According to hybrid DFT (HSE06), Rb5LiO2Te in P4/mmm, tetragonal has a computed band gap of 1.95 eV. According to DFT (r2SCAN), Mg3Ga in Pm-3m, cubic has a computed band gap of 0.00 eV. At the DFT (r2SCAN) level, Ba2Ag6ZnGa in R-3m, rhombohedral shows a computed band gap of 0.00 eV. At the hybrid DFT (HSE06) level, Cs7Np3O6Cl12 in I-43d shows a computed band gap of 0.00 eV. According to hybrid DFT (HSE06), LiCaBO3 (lithium calcium borate) in Pbca, orthorhombic has a computed band gap of 7.04 eV. At the hybrid DFT (HSE06) level, YMgInS4 in Imma, orthorhombic shows a computed band gap of 1.72 eV. According to hybrid DFT (HSE06), La2USe5 in Pnma, orthorhombic has a computed band gap of 1.52 eV. At the hybrid DFT (HSE06) level, LiTl2IrO6 in C2/m shows a computed band gap of 0.00 eV. At the hybrid DFT (HSE06) level, Ba4TiP4 in P-43n, cubic shows a computed band gap of 1.68 eV. According to hybrid DFT (HSE06), Cu3MnS4 in Pmn2_1, orthorhombic has a computed band gap of 0.00 eV. According to hybrid DFT (HSE06), Rh3IrPt12 in P4/mmm has a computed band gap of 0.00 eV. According to hybrid DFT (HSE06), KCaSiO3(OH) in P21 has a computed band gap of 6.12 eV. According to hybrid DFT (HSE06), Na3PrAc2Te6 in C2/m (remark: 4f levels left out) has a computed band gap of 2.06 eV. At the DFT (r2SCAN) level, Sc2Au8Ga in Immm, orthorhombic shows a computed band gap of 0.00 eV. According to r2SCAN+rVV10, USnF6 in P2/c, monoclinic has a computed band gap of 0.93 eV. At the hybrid DFT (HSE06) level, CsCrMoF6 in C2/c shows a computed band gap of 3.92 eV. At the DFT (r2SCAN) level, Y2Ir3PdGe4 in P-4m2 shows a computed band gap of 0.00 eV. At the GW (G₀W₀@r2SCAN) level, α-germanium nitride shows a computed band gap of 4.09 eV. According to hybrid DFT (HSE06), Sc5BSe4 in I4/m, tetragonal has a computed band gap of 0.00 eV. At the DFT (r2SCAN) level, La2AgSi3 in Fmmm, orthorhombic shows a computed band gap of 0.00 eV. At the hybrid DFT (HSE06) level, BiHgO2Br in P21/m shows a computed band gap of 2.64 eV. At the DFT (r2SCAN) level, Y6Pt2S in P2_1/c, monoclinic shows a computed band gap of 0.00 eV. According to r2SCAN+U+rVV10, RbKV2Cl8 in R-3 has a computed band gap of 2.29 eV. At the DFT (r2SCAN) level, BaSrAl2Ge2 in P-3m1, trigonal shows a computed band gap of 0.00 eV. At the hybrid DFT (HSE06) level, NaClO2·3H2O in P-1 shows a computed band gap of 4.89 eV. At the hybrid DFT (HSE06) level, Hg3GeSe2F6 in P-3m1, trigonal shows a computed band gap of 3.75 eV. At the hybrid DFT (HSE06) level, BaSbO2At in Cmcm shows a computed band gap of 3.42 eV. At the hybrid DFT (HSE06) level, Rb3GeSe3 in C2/m, monoclinic shows a computed band gap of 2.72 eV. At the DFT (r2SCAN) level, WMn3Pt12 in P4/mmm, tetragonal shows a computed band gap of 0.00 eV. At the hybrid DFT (HSE06) level, Fr2O2 in Immm shows a computed band gap of 2.54 eV. At the GW (G₀W₀@r2SCAN) level, La2Pd2O5 in P4_2/m, tetragonal shows a computed band gap of 2.67 eV. At the hybrid DFT (HSE06) level, Ba3B2N4 (barium nitridoborate) in Immm, orthorhombic shows a computed band gap of 2.50 eV.